Relaxed structures from a DFT study of the aqueous half-reaction [NiCl(H2O)5]²⁺ + e⁻ ⇌ [NiCl(H2O)5]⁺

They can include metastable forms and fragments. Learned potentials proposed many of the starting structures.

A dissolved species (1 Cl, 10 H, 1 Ni and 5 O atoms, charge +2, doublet), relaxed in B3LYP-D4 in a continuum of water:
17
pbc="F F F"
Ni -0.121 -0.113 -0.129
Cl -1.088 -1.242 -1.724
O 0.884 -1.724 0.534
O 1.433 0.391 -1.345
O 0.696 0.878 1.328
O -1.639 -0.577 1.151
O -1.025 1.602 -0.661
H -0.768 1.924 -1.544
H 0.866 1.809 1.087
H -2.506 -0.733 0.737
H 1.351 -2.23 -0.155
H 1.539 -0.17 -2.133
H -1.999 1.568 -0.659
H 1.558 0.498 1.587
H -1.783 0.132 1.804
H 0.314 -2.363 0.999
H 2.288 0.35 -0.878

A dissolved species (1 Cl, 10 H, 1 Ni and 5 O atoms, charge +2, doublet), relaxed in B3LYP-D4 in a continuum of water:
17
pbc="F F F"
Ni 0.289 0.045 0.038
Cl 2.445 -0.073 0.367
O -1.619 0.185 -0.275
O 0.426 -0.835 -1.782
O 0.017 -1.747 0.932
O 0.047 0.969 1.831
O 0.513 1.84 -0.875
H -0.619 -2.308 0.451
H 1.153 2.435 -0.445
H -2.153 -0.088 0.495
H 0.913 -0.304 -2.437
H -0.686 1.611 1.819
H -0.331 2.326 -0.884
H 0.824 -2.285 1.026
H 0.843 -1.715 -1.783
H -1.891 -0.391 -1.016
H -0.17 0.335 2.538

A dissolved species (1 Cl, 10 H, 1 Ni and 5 O atoms, charge +2, quartet), relaxed in B3LYP-D4 in a continuum of water:
17
pbc="F F F"
Ni 0.389 0.102 0.284
Cl 2.22 0.357 1.617
O 0.186 -1.856 0.894
O -1.262 -0.096 -0.926
O -0.888 0.707 1.777
O 1.553 -0.508 -1.299
O 0.529 2.051 -0.371
H -0.457 -2.346 0.352
H -0.109 -1.973 1.814
H -1.117 -0.605 -1.742
H -2.035 -0.498 -0.493
H -1.3 1.572 1.606
H -1.626 0.089 1.922
H 1.517 -1.466 -1.464
H 1.307 -0.087 -2.141
H 1.321 2.263 -0.893
H -0.225 2.293 -0.935

A dissolved species (1 Cl, 10 H, 1 Ni and 5 O atoms, charge +2, quartet), relaxed in B3LYP-D4 in a continuum of water:
17
pbc="F F F"
Ni 0.077 0.252 -0.425
Cl 0.774 1.263 -2.337
O -0.161 2.08 0.497
O -1.889 0.333 -1.025
O 1.996 0.098 0.294
O 0.213 -1.614 -1.288
O -0.612 -0.58 1.326
H -2.48 0.68 -0.335
H 2.22 -0.806 0.578
H -0.493 1.977 1.406
H -1.22 -1.332 1.221
H 1.119 -1.91 -1.484
H 0.642 2.624 0.576
H 0.087 -0.883 1.93
H 2.154 0.664 1.069
H -0.171 -2.312 -0.731
H -2.256 -0.533 -1.273

A dissolved species (1 Cl, 10 H, 1 Ni and 5 O atoms, charge +2, quartet), relaxed in B3LYP-D4 in a continuum of water:
17
pbc="F F F"
Ni -0.405 -0.09 0.279
Cl -2.436 -0.366 1.267
O -1.089 1.475 -0.862
O 1.468 0.178 -0.527
O 0.184 1.215 1.763
O 0.41 -1.635 1.367
O -0.874 -1.451 -1.194
H 1.883 -0.627 -0.883
H 0.561 -2.442 0.844
H -1.521 -1.144 -1.853
H -0.983 1.327 -1.818
H -0.354 2.02 1.862
H 1.514 0.84 -1.239
H -0.096 -1.729 -1.709
H 1.094 1.529 1.616
H 1.273 -1.411 1.758
H -0.629 2.312 -0.672

A dissolved species with 12 outer waters (1 Cl, 34 H, 1 Ni and 17 O atoms, charge +2, doublet), relaxed in B3LYP-D4 in a continuum of water:
53
pbc="F F F"
Ni -0.323 -0.284 0.196
Cl -1.423 -1.56 -1.224
O 0.685 -1.787 0.848
O 1.186 0.12 -1.246
O 0.678 0.765 1.482
O -1.778 -0.587 1.705
O -1.287 1.293 -0.357
H -0.803 1.785 -1.088
H 0.334 1.705 1.573
H -2.72 -0.604 1.37
H 1.186 -2.322 0.16
H 1.351 -0.584 -1.919
H -2.222 1.144 -0.698
H 1.646 0.788 1.227
H -1.761 0.123 2.393
H 0.11 -2.421 1.371
H 2.038 0.268 -0.754
O -4.295 -0.643 0.817
H -4.914 -0.23 1.438
H -4.237 -0.021 0.053
O 0.116 2.414 -2.291
H 0.571 3.233 -2.041
H 0.757 1.692 -2.111
O -1.036 -3.165 2.303
H -1.499 -2.299 2.347
H -0.736 -3.346 3.207
O 1.691 -1.809 -3.132
H 0.937 -2.089 -3.675
H 2.41 -1.627 -3.759
O 4.262 -1.909 0.632
H 3.591 -2.423 0.129
H 4.281 -2.314 1.513
O -3.745 1.05 -1.262
H -4.191 1.908 -1.324
H -3.755 0.663 -2.177
O -1.876 1.405 3.618
H -1.381 1.211 4.43
H -2.784 1.583 3.913
O 3.129 0.563 0.516
H 3.602 -0.299 0.644
H 3.809 1.275 0.453
O -0.519 3.085 1.872
H -1.08 2.654 2.558
H -1.058 3.031 1.064
O 2.208 -3.135 -0.813
H 2.064 -2.793 -1.728
H 2.088 -4.096 -0.855
O 5.013 2.549 0.365
H 4.718 3.374 0.782
H 5.227 2.802 -0.548
O -3.688 -0.115 -3.706
H -3.765 0.5 -4.453
H -2.814 -0.522 -3.815

A dissolved species with 12 outer waters (1 Cl, 34 H, 1 Ni and 17 O atoms, charge +2, doublet), relaxed in B3LYP-D4 in a continuum of water:
53
pbc="F F F"
Ni 1.193 0.149 0.326
Cl 3.395 0.215 0.557
O -0.707 0.171 0.053
O 1.361 -0.811 -1.316
O 1.042 -1.709 1.337
O 0.988 1.132 1.972
O 1.255 2.011 -0.73
H 0.489 -2.339 0.801
H 1.91 2.613 -0.344
H -1.266 0.082 0.889
H 1.693 -0.26 -2.075
H 0.213 1.792 1.925
H 0.384 2.504 -0.714
H 1.92 -2.158 1.423
H 1.867 -1.688 -1.277
H -1.026 -0.506 -0.613
H 0.742 0.513 2.711
O 0.064 -0.741 3.674
H 0.407 -1.004 4.542
H 0.415 -1.383 3.017
O -0.274 -3.411 -0.293
H -0.825 -2.843 -0.883
H -0.854 -4.118 0.028
O -0.488 -0.557 -4.058
H -1.099 -0.031 -4.597
H 0.255 0.049 -3.847
O 3.414 -3.08 1.399
H 3.494 -3.869 1.959
H 4.216 -2.56 1.566
O -4.482 -1.3 2.216
H -4.452 -2.065 1.619
H -5.233 -0.774 1.899
O 2.367 -3.206 -1.206
H 1.478 -3.546 -0.967
H 2.869 -3.254 -0.364
O -2.145 0.134 2.239
H -2.981 -0.394 2.238
H -1.559 -0.25 2.925
O -0.733 5.98 -1.276
H -1.472 6.538 -0.984
H -0.643 6.173 -2.223
O -1.591 -1.528 -1.782
H -2.553 -1.552 -1.894
H -1.218 -1.189 -2.64
O 1.731 0.973 -3.24
H 2.555 1.184 -3.705
H 1.643 1.625 -2.509
O -1.08 2.709 1.98
H -1.184 2.984 1.038
H -1.708 1.967 2.103
O -1.055 3.348 -0.695
H -0.983 4.306 -0.945
H -1.748 2.971 -1.259

A dissolved species with 12 outer waters (1 Cl, 34 H, 1 Ni and 17 O atoms, charge +2, quartet), relaxed in B3LYP-D4 in a continuum of water:
53
pbc="F F F"
Ni -0.049 0.037 0.664
Cl 1.944 0.255 2.163
O -0.232 -1.959 1.276
O -1.699 -0.059 -0.624
O -1.286 0.523 2.297
O 1.205 -0.507 -0.907
O 0.195 2.077 0.226
H -1.096 -2.364 0.999
H -0.268 -1.966 2.267
H -1.707 -0.88 -1.184
H -2.523 -0.113 -0.084
H -1.296 1.498 2.475
H -2.211 0.25 2.094
H 1.064 -1.397 -1.328
H 1.243 0.155 -1.648
H 1.134 2.322 0.016
H -0.315 2.308 -0.587
O 3.464 0.176 0.337
H 3.328 1.133 0.052
H 2.751 -0.288 -0.185
O -0.909 3.189 2.492
H -0.473 3.026 1.625
H -1.655 3.777 2.298
O 2.722 2.519 -0.615
H 2.449 2.304 -1.533
H 3.196 3.387 -0.633
O -1.78 -2.387 -1.99
H -0.844 -2.69 -2.1
H -2.202 -2.456 -2.859
O 1.563 -3.898 0.46
H 0.951 -3.231 0.851
H 1.234 -4.757 0.765
O -0.467 -1.562 3.959
H -1.2 -2.033 4.384
H -0.848 -0.708 3.66
O -3.589 -0.558 1.281
H -3.458 -1.522 1.123
H -4.544 -0.406 1.341
O 0.86 -2.97 -1.957
H 1.424 -3.239 -2.698
H 1.165 -3.482 -1.161
O 1.357 1.439 -2.782
H 0.435 1.784 -2.761
H 1.547 1.218 -3.706
O -2.625 -3.003 0.518
H -2.825 -3.929 0.72
H -2.468 -2.954 -0.456
O -1.201 2.168 -2.119
H -1.617 1.361 -1.735
H -1.919 2.749 -2.411
O 4.069 4.89 -0.545
H 3.496 5.651 -0.356
H 4.511 5.12 -1.378

A dissolved species with 12 outer waters (1 Cl, 34 H, 1 Ni and 17 O atoms, charge +2, quartet), relaxed in B3LYP-D4 in a continuum of water:
53
pbc="F F F"
Ni 0.492 -0.444 1.127
Cl 2.112 0.141 2.567
O 0.48 -2.414 1.806
O -0.946 -0.991 -0.155
O -0.947 -0.076 2.545
O 1.894 -0.888 -0.292
O 0.321 1.479 0.42
H -0.425 -2.793 1.68
H 0.691 -2.513 2.777
H -0.866 -0.827 -1.133
H -1.4 -1.849 0.018
H -1.031 0.899 2.708
H -1.86 -0.402 2.319
H 1.951 -1.866 -0.441
H 1.806 -0.452 -1.183
H 1.108 1.853 -0.065
H -0.462 1.604 -0.184
O -3.429 -0.948 1.965
H -3.734 -0.331 1.244
H -4.073 -0.867 2.684
O -0.781 -0.2 -2.683
H -1.077 -0.692 -3.463
H 0.176 0.028 -2.82
O 3.802 -0.209 -4.382
H 4.201 -1.074 -4.194
H 3.509 -0.273 -5.305
O 1.796 5.153 -1.608
H 1.366 5.244 -2.473
H 1.181 5.574 -0.985
O -4.103 0.801 0.029
H -4.65 0.431 -0.68
H -3.305 1.164 -0.424
O 1.804 0.441 -2.62
H 2.519 0.211 -3.26
H 2.049 1.297 -2.197
O -0.783 2.63 2.717
H -1.583 3.139 2.515
H -0.329 2.514 1.855
O -2.046 -3.096 1.088
H -2.727 -2.488 1.466
H -2.492 -3.919 0.84
O 1.992 -3.591 -0.219
H 1.45 -3.437 0.585
H 1.41 -4.073 -0.826
O -1.819 1.806 -1.183
H -1.901 2.676 -1.602
H -1.558 1.179 -1.901
O 1.085 -2.73 4.385
H 0.831 -1.961 4.92
H 0.612 -3.476 4.787
O 2.328 2.563 -0.98
H 2.146 3.512 -1.203
H 3.212 2.543 -0.582
